DFT results

## m-hafnium(IV) oxide, Co atom occupying a Hf lattice site (CoHf), spin magnetic moments of 3 and 2 μB in charge states +2 and +1, respectively, metastable in charge state +2
HISS results
remark: the same atoms are lower as another defect; the spin is unsure; the host also self-traps holes; such barriers missed their lab check, and real ones can be far lower
classical h⁺ capture barrier (CCD curve crossing, q_initial = +1): 0.09 eV